{"compound": "second TS for breaking the Si-Si bond of SiH₂(OH)-SiH₃ (model cluster for silicon) by NH₂O⁻ in water", "system": "3 further explicit waters, etchant at 1 mol/L, associative path; at this point: Si-Si breaks", "method": "ωB97M-V/SMD//B3LYP-D4", "Si-Si Wiberg bond order (bond to the leaving group)": 0.23, "intrinsic atomic orbital charge on the central Si [e]": 1.27, "intrinsic atomic orbital charge on the leaving Si [e]": -0.26}